DFT results

BaSrTa2N2O4 (Cm) was studied in vdW-DF3-opt1 (remark: doubtful: it includes the strain energy of another functional's geometry), where its enthalpy of mixing ΔH_mix from the Ima2 end members SrTaNO2 and BaTaNO2 equals 11.44 meV/atom.